{"formula": "Pb₅STe₄", "sg": "I4/mmm", "case": "+2% (001) biaxial strain", "xc": "AM05", "computed bandgap energy [eV]": 0.57}
{"formula": "CdHg3S3Se", "sg": "Amm2", "xc": "HSE06", "computed E_g^dir [eV]": 0.506}
{"formula": "Co₁₀B₄CTe", "sg": "I422", "case": "-2% (001) biaxial strain", "xc": "GGA-PBE", "strain perpendicular to the (001) plane [%]": 1.961}
{"formula": "Li₆MgO₄ (lithium magnesium oxide)", "sg": "P6₃mc", "xc": "HSE06", "computed bandgap energy [eV]": 5.92}